First-principles data

[DFT-PBEsol] epsilon-TiH2: αK_T (PBEsol, 300 K) = 2.61 MPa/K
[DFT-PBEsol] Hf2TiN (No. 38): αK_T (PBEsol, 300 K) = 2.56 MPa/K, abs(mean αL) (PBEsol, 300 K) = 5.8 ppm/K
[DFT-PBEsol] LaOsPO (P4/nmm): αK_T (PBEsol, 300 K) = 2.37 MPa/K, abs(mean αL) (PBEsol, 300 K) = 7.0 ppm/K
[DFT-PBEsol] TaB (Cmcm): αK_T (PBEsol, 300 K) = 4.31 MPa/K, abs(mean αL) (PBEsol, 300 K) = 4.8 ppm/K
[DFT-PBEsol] ScTi2B6 (No. 191): αK_T (PBEsol, 300 K) = 3.58 MPa/K
[DFT-PBEsol] YbCdGe (P-62m): αK_T (PBEsol, 300 K) = 3.28 MPa/K
[DFT-PBEsol] PdP4 (No. 14): αK_T (PBEsol, 300 K) = 3.12 MPa/K
[DFT-PBEsol] Zr3O (P-31m): αK_T (PBEsol, 300 K) = 3.07 MPa/K, magnitude of the PBEsol isochoric thermal pressure coefficient γV at room temperature = 3.07 MPa/K